With GFN1-xTB (tight binding), we obtain for tetragonal ordered Ga<sub>0.5</sub>Al<sub>0.5</sub>P [P-4m2] (-2.4% biaxial (110) strain at constant perpendicular cell length) an E(ε) − E(0) of 12.05 meV per atom and a half-trace of the in-plane stress tensor (compression negative) of -3.960 GPa.

Calculations on tetragonal B<sub>2</sub>PAs [P-4m2] (-2.4% [100] uniaxial strain) with GFN1-xTB (tight binding) yield an E(ε) − E(0) of 7.645 meV per atom and a tension-positive uniaxial stress of -8.309 GPa.

With rev-vdW-DF2, we obtain for CsAg2RhF6 [R-3] (+1.6% uniaxial strain along [11-20], other dimensions held) an E(ε) − E(0) of 1.084 meV per atom and a tension-positive uniaxial stress of 1.128 GPa.

With MACE-MPA-0+D3(BJ) (machine-learned potential), we obtain for chalcopyrite ZnSiP2 [I-42d] (+1.5% biaxial strain in the (001) plane) an E(ε) − E(0) of 3.005 meV per atom and a half-trace of the in-plane stress tensor (compression negative) of 1.675 GPa.